Simulation summary

When W$_3$RhB$_3$ in Cmcm, #63 is calculated with r2SCAN, the mean Bader basin volume (W) is 13.0 Å³, the mean Bader basin volume (Rh) is 13.9 Å³ and the mean Bader basin volume (B) is 7.8 Å³.
When Mo$_4$Fe$_3$ in P6/mmm, #191 is calculated with r2SCAN, the mean Bader basin volume (Mo) is 15.2 Å³ and the mean Bader basin volume (Fe) is 11.8 Å³.
When CaRuSn$_2$ in Cmcm, #63 is calculated with r2SCAN, the mean Bader basin volume (Ca) is 14.1 Å³, the mean Bader basin volume (Ru) is 23.3 Å³ and the mean Bader basin volume (Sn) is 26.0 Å³.
When La$_6$As$_5$ in C2/m, #12 is calculated with r2SCAN+rVV10, the mean Bader basin volume (La) is 26.8 Å³ and the mean Bader basin volume (As) is 36.1 Å³.